1. NiCoTe2O6 in C2: r2SCAN+U shifted to the HSE06 gap threshold energy for direct absorption of 1 per micrometer 4.21 eV, calculated offset of the absorption onset above the band gap 0.52 eV, threshold energy for direct absorption of 10 per micrometer 4.52 eV, α at 589 nm (direct transitions only) 0.00 per μm, ideal solar cell efficiency for a 0.5 μm thick absorber with direct absorption only 0.0 %
2. ZnPd7P2Te2 in I4/mmm: DFT (r2SCAN) ⟨q_Bader⟩(Pd) -0.14 e, ⟨q_Bader⟩(Zn) 0.54 e, ⟨q_Bader⟩(P) 0.10 e, ⟨q_Bader⟩(Te) 0.12 e
3. Fe2Sc2GeSiC in Cm: DFT (r2SCAN) ⟨q_Bader⟩(Sc) 1.63 e, ⟨q_Bader⟩(Fe) 0.16 e, ⟨q_Bader⟩(Ge) -1.09 e, ⟨q_Bader⟩(Si) -0.81 e, ⟨q_Bader⟩(C) -1.66 e
4. Ru3VTa2 in Cmmm: DFT (r2SCAN) formation energy from the elements -0.31 eV per atom